First-principles data

Sr16OsW7O40 (P1) by r²SCANh (remark: the magnetic order is undecided) → magnetization M 0.03 μB/atom